{"formula": "short-circuited capacitor of tetragonal P4mm BaTiO3 (001) between a SrO-terminated SrRuO3(001) bottom electrode and an Ag(001) top electrode", "case": "17 cation planes thick, ending in TiO2, cubic perovskite SrRuO3 and fcc Ag strained to fit the film, abrupt single-domain model", "xc": "r2SCAN+rVV10", "remark": "not checked against measurements", "lower principal strain of the bottom electrode to fit the film (positive if tensile) [%]": 1.2, "higher principal strain of the bottom electrode to fit the film (positive if tensile) [%]": 1.2, "lower principal strain of the top electrode to fit the film (positive if tensile) [%]": -2.9, "higher principal strain of the top electrode to fit the film (positive if tensile) [%]": -2.9}